At the r2SCAN+rVV10 level, an isolated Ta adatom on Cu(100) under 3% biaxial tensile strain (remark: this method missed its lab check on metal adatoms; the adatom is metastable, as it's lower once it enters or rearranges the surface; functionals disagree on its spin) shows an energy change on adsorbing an isolated atom on the surface (negative if bound) of -4.697 eV. According to RPBE, an isolated Ag adatom on strained Ru(0001) (in-plane ε_xx = ε_yy = −1.5%) (remark: the same calculation in r2SCAN+rVV10 missed its lab check on metal adatoms) has an energy change on adsorbing an isolated atom on the surface (negative if bound) of -2.129 eV. At the RPBE level, a boron adatom on platinum (111) (remark: not checked against measurements) shows an energy change on adsorbing an isolated atom on the surface (negative if bound) of -6.339 eV. According to r2SCAN+rVV10, a single Zn adatom on TiN(111), with a full layer of O in the places of the next N (remark: this method missed its lab check on metal adatoms; an idealized termination) has an energy change on adsorbing an isolated atom on the surface (negative if bound) of -0.158 eV. At the PBEsol level, a single Ru adatom on Ta(110) with Mn in a quarter of its top layer (remark: the same calculation in r2SCAN+rVV10 missed its lab check on metal adatoms; the clean slab's structure differs between functionals; the added element's arrangement is assumed) shows an energy change on adsorbing an isolated atom on the surface (negative if bound) of -7.802 eV. At the r2SCAN+rVV10 level, a silver adatom on gold (111) (remark: this method missed its lab check on metal adatoms) shows an energy change on adsorbing an isolated atom on the surface (negative if bound) of -2.534 eV. According to r2SCAN+rVV10, one Pd adatom on the H-saturated 4H-SiC(0001) surface, a single H on each topmost Si atom (remark: this method missed its lab check on metal adatoms) has an energy change on adsorbing an isolated atom on the surface (negative if bound) of -2.728 eV. At the PBEsol level, a single Pd adatom on Al(100) (remark: the same calculation in r2SCAN+rVV10 missed its lab check on metal adatoms; the adatom is partly embedded, or the surface buckles under it) shows an energy change on adsorbing an isolated atom on the surface (negative if bound) of -5.672 eV. At the HSE06+D3(BJ)//r2SCAN+rVV10 level, a single Mg adatom on monolayer h-BN (remark: the same calculation in r2SCAN+rVV10 missed its lab check on metal adatoms) shows an energy change on adsorbing an isolated atom on the surface (negative if bound) of -0.270 eV. According to r2SCAN+rVV10, an isolated Y adatom on clean β-Si3N4(0001) (remark: this method missed its lab check on metal adatoms; the adatom is metastable, as it's lower once it enters or rearranges the surface; the surface is metastable, as it has a lower form) has an energy change on adsorbing an isolated atom on the surface (negative if bound) of -7.765 eV. At the r2SCAN+rVV10 level, a gallium adatom on zinc (0001) (remark: this method missed its lab check on metal adatoms) shows an energy change on adsorbing an isolated atom on the surface (negative if bound) of -2.001 eV. At the HSE06+D3(BJ)//r2SCAN+rVV10 level, the Ga monomer on monolayer MoSe2 (remark: the same calculation in r2SCAN+rVV10 missed its lab check on metal adatoms; D3's coefficients switch near this geometry) shows an energy change on adsorbing an isolated atom on the surface (negative if bound) of -1.451 eV. At the r2SCAN+rVV10 level, a boron adatom on rhodium (100) (remark: not checked against measurements; the program warned about an electronic state) shows an energy change on adsorbing an isolated atom on the surface (negative if bound) of -7.721 eV. According to PBEsol, an isolated Ag adatom on Ir(111) under 3% biaxial tensile strain (remark: the same calculation in r2SCAN+rVV10 missed its lab check on metal adatoms) has an energy change on adsorbing an isolated atom on the surface (negative if bound) of -2.967 eV. At the r2SCAN+rVV10 level, a sodium adatom on tungsten (100) (remark: this method missed its lab check on metal adatoms; the program warned about an electronic state; the slab's magnetism may be an artefact) shows an energy change on adsorbing an isolated atom on the surface (negative if bound) of -2.225 eV. At the rev-vdW-DF2 level, atomic Co on a single ZrS2 sheet (1T polytype, isolated adatom) (remark: the same calculation in r2SCAN+rVV10 missed its lab check on metal adatoms) shows an energy change on adsorbing an isolated atom on the surface (negative if bound) of -4.305 eV.